Simulation summary

| Crystal | Space group | Functional | Result |
|---|---|---|---|
| tetragonal Ag3CdNa8 | #89 | GGA-PBEsol | K_0 19 GPa |
| monoclinic O5RuTa | #10 | r²SCAN | crystallographic density D_x 7.30 g/cc; energy relative to competing phases 56 meV atom⁻¹; E_coh 6.07 eV/atom |